First-principles data

CeAsP (space group P4/nmm) by PBE -> E_f -1.0 eV atom⁻¹
CoPt2NiAl4 (space group Pm) by MS2 (remark: doubtful: it includes the strain energy of another functional's geometry) -> E_f -0.7 eV atom⁻¹
monoclinic ZrMo5N6 (space group No. 12) by PBE (remark: doubtful: it includes the strain energy of another functional's geometry) -> E_f -0.8 eV atom⁻¹
trigonal W2NbCN2 (space group No. 156) by PET-OMAD-S (machine-learned potential) -> E_f -0.6 eV atom⁻¹
tetragonal Ba2AlTaO6 (barium aluminum tantalate) (space group No. 123) by PBEsol -> E_f -3.1 eV atom⁻¹
monoclinic SrHfP6 (space group No. 8) by PBE -> E_f -0.4 eV atom⁻¹
chalcopyrite copper aluminum diselenide by SevenNet-l3i5 (machine-learned potential) -> E_f -0.6 eV atom⁻¹
In2O2Te (space group I4/mmm) by SevenNet-l3i5 (machine-learned potential) -> E_f -1.0 eV atom⁻¹
tetragonal Ba2TiMnO6 (space group No. 123) by LDA (remark: not the ground state) -> E_f -3.0 eV atom⁻¹
tetragonal K2CaH2Br2 (space group No. 123) by MS2 (remark: doubtful: it includes the strain energy of another functional's geometry) -> E_f -1.3 eV atom⁻¹
cubic V3Sb7 (space group No. 229) by SevenNet-0 (machine-learned potential) -> E_f -0.1 eV atom⁻¹
trigonal Zr2TiN3 (space group No. 164) by r2SCAN -> E_f -1.9 eV atom⁻¹
Ti2SnO6 (space group C222) by PBE (remark: doubtful: it includes the strain energy of another functional's geometry) -> E_f -2.4 eV atom⁻¹
trigonal Nb2Mo2CN3 (space group No. 156) by vdW-DF -> E_f -0.8 eV atom⁻¹
CsKF2 (space group R-3m) by LDA -> E_f -2.9 eV atom⁻¹
EuHgSnS4 (space group Pnn2) by PBE+U -> E_f -1.1 eV atom⁻¹